compound & space group & system & method & remark & result \\
\hline
hexagonal AlGaLa & P6_3/mmc, #194 & Pb at the Ga position (PbGa), 1-in-8 replacement & HSEsol & - & D(E) averaged from about 0.4 eV below to about 0.4 eV above EF 0.427 states/eV per atom \\
tetragonal Ga6MoHf & P4/mmm, #123 & neutral Mo vacancy (VMo), 32 atoms per supercell & PBEsol & doubtful: the average over energy may be far from the value at the Fermi level itself, and can even change the other way & D(E) averaged from about 0.4 eV below to about 0.4 eV above EF 0.316 states/eV per atom \\
monoclinic Ti4CN3 & P2/c, #13 & - & HSE06 & - & D(E) averaged from about 0.4 eV below to about 0.4 eV above EF 0.266 states/eV per atom \\
Ta2CrMo2Fe & C2/m & - & r2SCAN & - & D(E) averaged from about 0.4 eV below to about 0.4 eV above EF 0.713 states/eV per atom; spin polarization around the Fermi energy 17.77 %; largest local magnetic moment (spin contribution) 2.595 μ_B \\
cubic GaMo6Si & Pm-3, #200 & - & mBEEF & - & D(E) averaged from about 0.4 eV below to about 0.4 eV above EF 0.456 states/eV per atom \\
Pt5Cu3 & R-3m & neutral Pt vacancy (site 1 of 3), 32-atom cell & AM05 & - & D(E) averaged from about 0.4 eV below to about 0.4 eV above EF 0.818 states/eV per atom \\
orthorhombic Al3Fe2Ca & Cmcm, #63 & - & HSE12s & - & D(E) averaged from about 0.4 eV below to about 0.4 eV above EF 0.306 states/eV per atom; spin polarization around the Fermi energy -2.54 %; largest local magnetic moment (spin contribution) 2.803 μ_B \\
cubic Al16Pt7Ti6 & Fm-3m, #225 & In at the Al position (InAl) (13-fold site), 1-in-16 replacement & optB88-vdW & - & D(E) averaged from about 0.4 eV below to about 0.4 eV above EF 0.350 states/eV per atom \\
monoclinic BiSc2Se & C2/m, #12 & - & r2SCAN & - & D(E) averaged from about 0.4 eV below to about 0.4 eV above EF 0.504 states/eV per atom; G_VRH 44.88 GPa; Young's modulus E in the Hill approximation 111.8 GPa; VRH Poisson's ratio 0.245; longitudinal sound speed in the polycrystalline material 4.469 km s⁻¹; transverse sound velocity vt of the polycrystalline aggregate 2.596 km s⁻¹ \\
rhombohedral Ga8Pd6Mg & R-3, #148 & - & MS-PBEl & - & D(E) averaged from about 0.4 eV below to about 0.4 eV above EF 0.270 states/eV per atom \\
triclinic Au7Sb3 & P-1, #2 & - & HSE06 & - & D(E) averaged from about 0.4 eV below to about 0.4 eV above EF 0.305 states/eV per atom \\
monoclinic Sn4Nb3TaZr2Hf2 & C2, #5 & - & optPBE-vdW & - & D(E) averaged from about 0.4 eV below to about 0.4 eV above EF 0.625 states/eV per atom \\
hexagonal Al5GaSrBa4 & P-6m2, #187 & Zn at the Ga position (ZnGa), 1-in-4 replacement & vdW-DF-cx & - & D(E) averaged from about 0.4 eV below to about 0.4 eV above EF 0.650 states/eV per atom \\
tetragonal Tl2CuAgCl6 & I4/mmm, #139 & Ge at the Tl position (GeTl), 1-in-8 replacement & PBEsol & - & D(E) averaged from about 0.4 eV below to about 0.4 eV above EF 0.254 states/eV per atom \\
monoclinic SrBaGe3 & C2/c, #15 & - & r2SCAN & - & D(E) averaged from about 0.4 eV below to about 0.4 eV above EF 0.454 states/eV per atom \\
tetragonal Al7AgCa2 & P4mm, #99 & neutral Al on the Ag site (AlAg), 40 atoms per supercell & HSE12s & - & D(E) averaged from about 0.4 eV below to about 0.4 eV above EF 0.214 states/eV per atom \\
rhombohedral In4MnCaSe8 & R3m, #160 & - & LDA & - & D(E) averaged from about 0.4 eV below to about 0.4 eV above EF 0.153 states/eV per atom; spin polarization around the Fermi energy 70.74 %; largest local magnetic moment (spin contribution) 4.570 μ_B \\
tetragonal Ir5Mg2B2Ge & P4/mbm, #127 & C at the B position (CB), 1-in-8 replacement & PBEsol & - & D(E) averaged from about 0.4 eV below to about 0.4 eV above EF 0.182 states/eV per atom \\
rhombohedral Al2Cu2Co & R3m, #160 & In at the Al position (InAl) (next to 9 Al and 3 Co), 1-in-14 replacement & PBEsol & - & D(E) averaged from about 0.4 eV below to about 0.4 eV above EF 0.629 states/eV per atom; spin polarization around the Fermi energy -32.08 %; total spin moment per cell 6.717 μ_B; largest local magnetic moment (spin contribution) 1.122 μ_B \\
tetragonal Cd2SrGe2 & I4/mmm, #139 & neutral Cd on the Ge site (CdGe), 25 atoms per supercell & r2SCAN & - & D(E) averaged from about 0.4 eV below to about 0.4 eV above EF 0.274 states/eV per atom \\
MgRuRhSi & F-43m & - & r2SCAN & - & D(E) averaged from about 0.4 eV below to about 0.4 eV above EF 0.329 states/eV per atom \\
rhombohedral Al6Ag & R-3m, #166 & Cd at the Ag position (CdAg), 1-in-4 replacement & LDA & - & D(E) averaged from about 0.4 eV below to about 0.4 eV above EF 0.351 states/eV per atom \\
tetragonal In3PtTi12 & P4/mmm, #123 & neutral Ti vacancy (VTi) (site 4 of 5), 32 atoms per supercell & HISS & - & D(E) averaged from about 0.4 eV below to about 0.4 eV above EF 0.786 states/eV per atom \\
SrPdNiZn & R3m & neutral Pd-on-Ni antisite, 32-atom cell & r²SCAN+rVV10 & - & D(E) averaged from about 0.4 eV below to about 0.4 eV above EF 0.454 states/eV per atom \\